Computed values

According to DFT (r2SCAN), CsSnS₃ (P1̄) has an average volume per atom of 32 Å³ per atom. At the rVV10 level, Er substituting for Zr in ZrTiSe4 (P2/m) (1 in 4) shows an a-axis length of 6.035 Å, a b-axis lattice constant of 3.738 Å, a length of lattice vector c of 6.505 Å, a doped-site bond distance d_avg, averaged over the 6 nearest neighbours of 2.808 Å and a per-atom volume change ΔV/V_0 of 0.896 %. At the r2SCAN+SOC level, the (110) surface of YB6 (Pm-3m) (5.8 Å film) shows an average DOS within approximately ±0.2 eV of the Fermi level of 0.355 states/eV per atom. At the SevenNet-l3i5 (machine-learned potential) level, a FeIr₂Ni(100) slab (I4̄m2) (7.3 Å slab) shows a γ_surf of 2.3 J/m2.